1. fourth transition state in the aqueous cleavage of the Zr-O bond of Zr(OH)2F-OZr(OH)3 (a cluster model of ZrO2) by H2O2 (keeping its O-O bond), 3 further explicit waters, etchant at 1 mol/L, a path on which the metal first binds the new group; at this point: 2 H transfers: B3LYP-D4/C-PCM Zr-O distance (bond to the leaving group) 2.058 Å, magnitude of the imaginary frequency 356 cm-1
2. third transition state in the aqueous cleavage of the Zr-O bond of Zr(OSiH3)2(OH)-OSiH3 (a cluster model of a silicate of Zr) by HF, 3 further explicit waters, etchant at 1 mol/L, a path on which the metal first binds the new group; at this point: Zr-O breaks: B3LYP-D4/C-PCM Zr-O distance (bond to the leaving group) 3.518 Å, magnitude of the imaginary frequency 35 cm-1